Computed values

With GLLB-SC, we obtain for Hf3PtS8 (P2/m) a mh* (harmonic average over directions) of 0.602 m_e.

Calculations on TaVO5 (P21/m) with PBEsol yield a mh* (harmonic average over directions) of 2.535 m_e.

Calculations on Y2Sc2InN5 (Cm) with LAK yield a mh* (harmonic average over directions) of 0.503 m_e.

With PBE, we obtain for ordered Sc0.875In0.125N (C2/m) (uniaxial strain ε = +2.25% along [010]) a mh* (harmonic average over directions) of 0.393 m_e, an energy difference ΔE with respect to the unstrained lattice of 4.984 meV/atom and a longitudinal stress in uniaxial tension (+) or compression (−) of 5.987 GPa.

Calculations on CdZrO3 (R3c) with vdW-DF2 yield a mh* (harmonic average over directions) of 2.407 m_e, a shear modulus (VRH average) of 62.94 GPa, a Young's modulus (Voigt–Reuss–Hill average) of 164.7 GPa, a c11 of 256.7 GPa and a c12 of 122.7 GPa.

With PBEsol, we obtain for ZnN2O6 (Pa-3) (uniaxial strain ε = +1.5% along [111]) a mh* (harmonic average over directions) of 3.441 m_e, an energy difference ΔE with respect to the unstrained lattice of 0.301 meV/atom and a longitudinal stress in uniaxial tension (+) or compression (−) of 0.909 GPa.

Calculations on H2CdGeO4 (Pm) (ε_biax = -2% in the (001) plane) with r2SCAN yield a mh* (harmonic average over directions) of 1.520 m_e.

With SCAN, we obtain for wurtzite Si0.5Ge0.5 (P63mc) (ε_biax = +1.5% in the (0001) plane) a mh* (harmonic average over directions) of 0.178 m_e, an energy difference ΔE with respect to the unstrained lattice of 5.579 meV/atom and a mean in-plane stress (negative in compression) of 3.015 GPa.

Calculations on YScTi2O7 (C2) (+2% uniaxial strain along [100]) with PBE yield a mh* (harmonic average over directions) of 1.824 m_e.

Calculations on ordered W0.5Mo0.5Se2 (P-6m2) (ε_biax = -0.8% in the (0001) plane) with GFN1-xTB (tight binding) yield a mh* (harmonic average over directions) of 0.720 m_e, an energy difference ΔE with respect to the unstrained lattice of 1.338 meV/atom and a mean in-plane stress (negative in compression) of -1.428 GPa.

Calculations on Mg2ZnO3 (P-3m1) with LDA yield a mh* (harmonic average over directions) of 1.091 m_e.

With LDA, we obtain for W3MoS4Se4 (Pm) (+0.75% uniaxial strain along [010]) a mh* (harmonic average over directions) of 0.773 m_e.

With r2SCAN, we obtain for monoclinic Li2SO4 (uniaxial strain ε = -2.25% along [010]) (remark: doubtful) a mh* (harmonic average over directions) of 5.834 m_e.

Calculations on GaAl6Sb7 (I-4m2) (+1% biaxial strain in the (001) plane) with PBE yield a mh* (harmonic average over directions) of 0.151 m_e.

Experiment gives CdS (P63mc) a hole mass of 0.8 m_e (density-of-states). Calculations on wurtzite CdS (P63mc) with PBEsol yield a mh* (harmonic average over directions) of 0.323 m_e.

With PBE, we obtain for ordered Ge0.5Si2.5N4 (Pm) a mh* (harmonic average over directions) of 1.112 m_e.

With rev-vdW-DF2, we obtain for Ge2In2O5 (P-3m1) a mh* (harmonic average over directions) of 1.194 m_e.

Calculations on ordered In0.6Ga0.4P (I-4m2) with LAK yield a mh* (harmonic average over directions) of 0.242 m_e.

Calculations on M'-YTaO4 (P2/c) (ε_biax = +1% in the (100) plane) with PBE yield a mh* (harmonic average over directions) of 1.947 m_e.

With PBE, we obtain for cubic WO3 (ε_biax = +1% in the (001) plane) (remark: doubtful) a mh* (harmonic average over directions) of 1.786 m_e.

With PBE, we obtain for Li2SeO4 (Cmcm) (cell parameters taken from Li2SO4) a mh* (harmonic average over directions) of 1.950 m_e.

Calculations on PbCd5S2Se4 (Cm) (uniaxial strain ε = +1.5% along [010]) with PBEsol (remark: doubtful) yield a mh* (harmonic average over directions) of 0.881 m_e.

Calculations on ordered InSe0.25S0.75 (Pm) (under +2.4% shear between [001] and [010]) with MS2 yield a mh* (harmonic average over directions) of 0.334 m_e.

Calculations on HfWO5 (Pmc21) with LDA (remark: doubtful) yield a mh* (harmonic average over directions) of 2.877 m_e.

With PBEsol, we obtain for SnSiO4 (P21) a mh* (harmonic average over directions) of 4.427 m_e.

With r2SCAN, we obtain for LuScSi2S7 (C2) (at 8 GPa) a mh* (harmonic average over directions) of 0.561 m_e.

With PBE, we obtain for SrMgGe (F-43m) (cell parameters taken from CaMgGe) a mh* (harmonic average over directions) of 0.499 m_e.

Calculations on rutile SnO2 (ε_biax = +0.8% in the (001) plane) with PBE+D3(BJ) yield a mh* (harmonic average over directions) of 1.458 m_e, an energy difference ΔE with respect to the unstrained lattice of 1.180 meV/atom and a mean in-plane stress (negative in compression) of 2.170 GPa.

Calculations on KNa2SbI6 (P4/m) with r2SCAN+rVV10 yield a mh* (harmonic average over directions) of 0.825 m_e.

With vdW-DF-cx, we obtain for ferroelectric LiTaO3 (R3c) (ε_biax = +2.4% in the (11-20) plane) a mh* (harmonic average over directions) of 1.826 m_e.

Calculations on MgBi2TiO6 (R-3) with LDA yield a mh* (harmonic average over directions) of 0.940 m_e.

With PBEsol, we obtain for LiScSe2 (Pna21) (on the lattice of LiInSe2) (remark: doubtful) a mh* (harmonic average over directions) of 2.172 m_e.